| compound | system | functional | remark | change in specific resistance relative to the clean grain boundary [fΩ m²] | Sharvin-corrected specific resistance [fΩ m²] | mean reflection coefficient for electrons arriving from the (3 -4 0) grain [%] | mean reflection coefficient for electrons arriving from the (2 -11 10) grain [%] | area-normalised Landauer conductance, G/A [×10¹⁵ S/m²] |
|---|---|---|---|---|---|---|---|---|
| interstitial N at the asymmetric 52.2° grain boundary (3 -4 0)/(2 -11 10) (Σ75) in bcc Mo | site ranked 76 of 147 from the most stable by a learned potential, 0.67 solute atoms per nm² | LAK + Landauer transport | the same calculation in r2SCAN missed its lab check on pure metals' clean boundaries | 0.019 | 1.02 | 54.0 | 53.3 | 0.5270 |